Calculated properties

We ran r2SCAN+rVV10 on a substrate-free HfO2 film 6 cation layers thick, cut parallel to the (101) plane of the tetragonal P42/nmc crystal (indexed on a 3.6 × 3.6 × 5.2 Å cell, bare, doped with 1 Si for Hf per 45 Å² cell, dopants in the second cation layer) (remark: not checked against measurements) and found that its solution energy with α-cristobalite consumed and monoclinic HfO2 released is 0.698 eV per Si and its ΔE_vac(doped) − ΔE_vac(undoped) with ΔE_vac taken as dopant-side face minus far face is 0.18 eV.
We ran ωB97X-D3(BJ) on gaseous SiCl2(SMe) (name: dichloro(methanethiolato)silicon) and found that its net atomic charge of silicon in the Hirshfeld scheme is 0.24 e, its least positive chlorine partial atomic charge (Hirshfeld) is -0.12 e, its most positive chlorine Hirshfeld atomic charge is -0.11 e, its Hirshfeld charge on the methanethiolato ligand is -0.02 e, its Hirshfeld ρ_s(Si) is 0.63 and its lowest Hirshfeld spin population (N_α − N_β) on one Cl atom is 0.09.
We ran PBE0-D4//rev-vdW-DF2 on solid CH8BN (SMILES [BH3-][NH2+]C) (molecular crystal, space group Pnma, Z = 4) (remark: the same calculation in rev-vdW-DF2 missed its lab check on differences between like compounds; melting and decomposition are ignored) and found that its common logarithm of the equilibrium vapor pressure in Pa at 25 °C is -0.2, its common logarithm of the equilibrium vapor pressure in Pa at 50 °C is 1.0, its common logarithm of the equilibrium vapor pressure in Pa at 100 °C is 2.7, its common logarithm of the equilibrium vapor pressure in Pa at 150 °C is 4.0 and its sublimation temperature at 1 Torr vapor pressure is 355 K.
We ran r2SCAN meta-GGA on interstitial molybdenum in WN (space group Pm-3m, no. 221) and found that its net Bader charge of molybdenum is 1.39 e, its μ(Mo) is 0.0 μ_B, its relaxation volume is 7.8 Å^3 and its nearest Mo–N separation is 2.14 angstrom.
We ran optB88-vdW//r2SCAN+rVV10 on the reaction OH* + AcOH → OAc* + H2O (AcOH = acetic acid) on amorphous HfO2 with 6.7 OH per nm² (1.19 nm² cell) (remark: r2SCAN+rVV10 missed its lab check on barriers; one patch of a glass that a learned potential made) and found that its E_a from the adsorbed state is 0.23 eV and its ΔE_TS (vs. separated reactants) is -1.06 eV.
We ran LC-ωPBE-D3(BJ)/SMD//B3LYP-D4 with no outer waters on the aqueous conversion of [NiF3(OH)(H2O)2]²⁻ (distorted octahedral, triplet) to [NiF3(OH)(H2O)]²⁻ (square pyramidal, triplet) (mass-balanced with liquid-phase water) (remark: not checked against measurements; a species may have a lower form) and found that its ΔG°(25 °C) is -7.4 kJ mol⁻¹.
We ran r2SCAN+rVV10 on the reaction [C2H3O2]* + HfI4 → I* + [C2H3O2]HfI3 at a full inhibitor layer of acetic acid (bound by AcOH + OH* → C2H3O2* + H2O; 3.4 per nm²) on amorphous SiO2 with 4.1 OH per 100 Å² of surface (A = 1.45 nm² per cell) (remark: one patch of a glass that a learned potential made; the slab has a lower form) and found that its reacting Hf–O bond distance at the saddle point is 2.41 angstrom, its reacting I–Si bond distance at the saddle point is 2.68 angstrom, its reacting Hf–I bond distance at the saddle point is 3.03 angstrom and its reacting O–Si bond distance at the saddle point is 2.18 angstrom.
When gaseous ReF4 (name: rhenium tetrafluoride) is calculated with ωB97M-V//ωB97X-D3(BJ), the ΔE for cation relaxation from the neutral equilibrium structure is -1.45 eV.
When cyclo[CH2CH2CH2CH2CH]* → cyclo[CH2CH2CH2CHCH]* + H* on Si-terminated C54-TiSi2(111) is calculated with r2SCAN+rVV10//rev-vdW-DF2 (remark: the same calculation in rev-vdW-DF2 missed its lab check), the activation energy from the adsorbed reactant is 1.35 eV.
When the reaction Si-O + NH3 → Si-NH2 + H-O of one molecule with one Si-O bond in Si40O40N18C10H14 model of amorphous SiOCN with 11 at.% hydrogen (one bond chosen as representative, 1.62 Å long, coordination 3 O + 1 N at the attacked Si and 2 Si at the leaving O, angle at that O 120°) is calculated with PBE0-D3(BJ) on r2SCAN+rVV10 geometries (remark: not checked against measurements; the glass is a bond-switching model), the E(pre-reaction complex) − E(empty glass) − E(free molecule) is -0.62 eV.
When the 180° DW on (110) in tetragonal BaTiO3 (ε_11 = ε_22 = -0.5%, P ∥ x_3) is calculated with HSE06 on r2SCAN+rVV10 geometries (remark: not checked against measurements), the calculated bandgap energy (of a single domain, on the supercell's k-mesh) is 3.38 eV, the calculated bandgap energy (with the walls, on the supercell's k-mesh) is 3.45 eV, the valence band maximum relative to that of a single domain is -0.02 eV and the conduction band minimum relative to that of a single domain is 0.06 eV.
We ran LAK on r2SCAN geometries on an O atom (bonded to 2 In and 1 Zn; 3.45 Å from the defect) at an O vacancy holding one H (charge -1; as H on metal; the missing O was bonded to 1 In, 1 Ga and 1 Zn; nearest metals In at 1.5 Å, Ga at 1.7 Å, Zn at 1.9 Å, Zn at 3.4 Å and Zn at 3.4 Å) in low-density amorphous structure of InGaZnO4 at 5.24 grams per cubic centimetre (remark: such values missed their lab check; a learned potential made the glass; metals trap two of the electrons, and in HSE06 such forms are almost never as stable as charge +1; the sign means little, as η is near 1) and found that its oxygen-17 quadrupolar coupling C_Q is 4.86 MHz.
When a freestanding (011)-oriented Hf0.5Zr0.5O2 thin film 8 cation layers thick, cut from the ferroelectric orthorhombic Pca2_1 phase (polar axis c, Hf and Zr in alternate planes, at -1.5% biaxial strain, with 1 × (OH⁻ added on the positive face and H⁺ added on the negative face) per 36 Å² cell) is calculated with LDA on r2SCAN+rVV10 geometries (remark: not checked against measurements), the surface energy γ (mean of both faces, relative to the equally strained crystal and free H2O at 0 K) is 1.23 J/m², the energy relative to the bulk monoclinic (P21/c) phase without strain and free H2O at 0 K is 390.4 meV per cation and the parent-crystal energy at the film's strain, referenced to the bulk monoclinic P21/c phase at zero strain is 40.3 meV per cation.
When gaseous GaMe(NH2)⁻ (singlet, anion of: amido(methyl)gallium) is calculated with ωB97X-D3(BJ), the gallium–carbon distance is 2.095 angstrom, the gallium–nitrogen distance is 1.932 angstrom and the ∠C–Ga–N is 95 °.
When randomly placed interstitial H atoms in Ir (space group Fm-3m) (12.0 per 100 lattice sites) is calculated with DFT (PBEsol), the typical nearest-neighbor distance d(H–H) is 2.70 angstrom, the typical nearest-neighbor distance from H to Ir is 1.91 angstrom and the typical nearest-neighbor distance d(Ir–Ir) is 2.68 angstrom.
When the aqueous Si(OH)3-OPO(OH)2 + H3PO4 reaction (Si–O cleavage, cluster model of phosphosilicate glass) (associative pathway, 3 additional explicit waters, etchant concentration 1 mol/L) is calculated with ωB97M-V/C-PCM//B3LYP-D4 (remark: this method missed its lab check), the activation free energy at 25 °C (largest rise from the reactants or any earlier minimum) is 19.8 kJ mol⁻¹ and the lg(k/s⁻¹) per bond from Eyring theory at 25 °C and c(etchant) = 1 mol/L is 9.3.